Calculated properties

r2SCAN+rVV10 predicts that Cu2InSnSe4 in I-42m has an ε2^inter(0.5 eV) of 0.00, an ε2^inter(0.75 eV) of 0.43, an ε2^inter(1 eV) of 3.2, an ε2^inter(1.25 eV) of 12, an ε2^inter(1.5 eV) of 7.2 and an ε2^inter(2 eV) of 3.8.